compound	symmetry	case	functional	remark	charge-state +2 formation energy (E_F at the VB maximum) [eV]	charge-state +1 formation energy (E_F at the VB maximum) [eV]	charge-state 0 formation energy (E_F at the VB maximum) [eV]
CuGa3As2Se2	P-4m2	Tb on Cu's site, in the growth that favours it most	r2SCAN with HSE06 band edges	further charges may be stable	1.25	2.19	3.15